Computed values

Compound  Space group  System  Method  Cubic anharmonic force as a percentage of the harmonic force at classical thermal displacements  Percent 4-phonon contribution to τ⁻¹ of heat-carrying phonons  off-diagonal contribution to lattice thermal conductivity in percent
Bi$_{2}$NiGaO$_{6}$  R3  at 600 K  r2SCAN+U  24  10  27
β-NaFeO2-type MgSiN$_{2}$  -  at 600 K  r2SCAN meta-GGA  17  5  3
Ba$_{4}$GaSbO$_{8}$  Cmmm  at 300 K  r2SCAN meta-GGA  16  8  7
ordered Ga$_{0.25}$Al$_{0.75}$N  Pmn2$_{1}$  at 600 K  r2SCAN meta-GGA  17  4  1
MgAl2Te3Se  P1  at 300 K  r2SCAN+rVV10  19  8  1
MgMnTe$_{2}$  P$\bar{4}$m2  at 300 K  r2SCAN+rVV10  23  31  0.00
CaMnSbO$_{6}$  P$\bar{3}$1c  at 300 K  r2SCAN+U  19  4  5
benitoite-type BaSi$_{4}$O$_{9}$  -  at 300 K  r2SCAN meta-GGA  12  10  11
antifluorite Li$_{2}$Se  -  at 300 K  r2SCAN meta-GGA  26  9  2
Ti$_{3}$Ni$_{4}$Sb$_{4}$  I$\bar{4}$2m  at 300 K  r2SCAN meta-GGA  14  2  1
Mn$_{2}$HfSe$_{6}$  C2/m  at 600 K  r2SCAN+rVV10  25  11  4
Lu$_{3}$CuO$_{6}$  P$\bar{1}$  at 600 K  r2SCAN meta-GGA  21  11  13
FeSO$_{4}$  Pnma  at 600 K  r2SCAN+U  19  25  37
Sr6CdSn(BO3)6  R-3  at 600 K  r2SCAN meta-GGA  19  16  46
Ba$_{5}$(AsO$_{4}$)$_{3}$Cl  P6$_{3}$/m  at 300 K  r2SCAN meta-GGA  17  12  33
β-NaFeO$_{2}$  -  at 600 K  r2SCAN+U  29  16  15